First-principles data

C14H11CrNO2 (P-1, triclinic) was studied in r2SCAN+rVV10, where its mean Bader charge on nitrogen atoms equals -1.31 e, its mean Bader charge on hydrogen atoms equals 0.08 e, its mean Bader charge on chromium atoms equals 1.21 e, its mean Bader charge on carbon atoms equals 0.12 e and its mean Bader charge on oxygen atoms equals -1.25 e.

Within r2SCAN, Sc4Pt2Sn (P63/mmc, hexagonal) is found to have a mean Bader charge on scandium atoms of 1.54 e, a mean Bader charge on platinum atoms of -2.17 e and a mean Bader charge on tin atoms of -1.82 e.